* Ti$_{2}$GaF$_{9}$ in P$\bar{3}$m1: r²SCAN (remark: with most of the surface rearranged) elongation ratio of the Wulff shape 1, flatness of the equilibrium crystal shape 1.27, fraction of the Wulff shape covered by the predominant {hkl} family 59 %, mean surface energy of the equilibrium morphology 0.312 J/m², formation energy at a particle size of 5 nm -3.340 eV per atom, equilibrium crystal shape (ECS) sphericity Ψ 0.84
* HfTi2Ge in P42/n: r²SCAN maximum magnetic moment on an individual atom 0.73 μB, net magnetization 0.00 T, absolute spin polarisation at the Fermi level 0.00 %, energy of the lowest non-ferromagnetic order relative to the ferromagnetic state -40 meV per magnetic atom
* molybdenum boron carbide in Cmcm, (010) surface plane: r²SCAN adsorption energy E$_{ads}$ of O at the r2SCAN level -0.09 eV, adsorption energy E$_{ads}$ of N at the r2SCAN level -0.11 eV, E$_{ads}$(N) − E$_{ads}$(O) (r2SCAN) -0.014 eV
* SrZn2N2 in P-3m1: r²SCAN mass per unit volume 6.10 g/cm³, energy relative to competing phases -5 meV/atom, cohesive energy per atom 3.29 eV per atom
* silver gallium ditelluride in I$\bar{4}$2d, (110) surface plane, slab: large: r²SCAN NH$_{3}$ adsorption energy with the functional used in this calculation -1.09 eV
* AlMnSiO$_{5}$ in Pnma: r2SCAN+U average volume per atom 11.4 Å³ per atom
* La$_{4}$SI$_{5}$ in C2/m: r2SCAN+rVV10 heat of formation -1.77 eV per atom
* PuNi3-type Ni$_{3}$Y, point defect V$_{Y}$ (q = 0), Y-rich regime: r²SCAN energy of formation 1.96 eV
* La$_{2}$Sr$_{2}$O$_{5}$ in Cmce: an estimate of Ce³⁺'s light (r2SCAN+U ΔSCF and a learned potential's force constants, scaled to measurement) est. Ce(III) 5d-to-4f transition energy in emission 2.25 eV
* C40 NbSi2 in P6422, (22-43) surface: r²SCAN electron work function 4.40 eV [measured: NbSi2 (P6222): work function = 4.2 eV]
* Bi$_{4}$GeS$_{7}$ in P$\bar{3}$m1: vdW-DF-cx average volume per atom 24.6 Å³ per atom
* Cd$_{3}$Pt(H$_{2}$PO$_{3}$)$_{8}$·4H$_{2}$O in P1: r2SCAN+rVV10 mass per unit volume 3.23 g/cm³, energy relative to competing phases 109 meV/atom, cohesive energy per atom 4.12 eV per atom
* Ca$_{2}$RbAs$_{5}$ in Cmc2$_{1}$: r2SCAN+rVV10 mass per unit volume 4.37 g/cm³, energy relative to competing phases 77 meV/atom, cohesive energy per atom 3.34 eV per atom
* Mn6Fe7 in I4/mmm: r²SCAN average volume per atom 12.9 Å³ per atom
* Al$_{32}$F in P$\bar{4}$3m, NSP calculation: r²SCAN mass per unit volume 2.81 g/cm³, cohesive energy per atom 3.58 eV per atom, total density of states (TDOS) at E$_{F}$ 0.392 per eV per atom
* Al$_{5}$Co$_{6}$Nb in Cmmm: r²SCAN compression modulus 179 GPa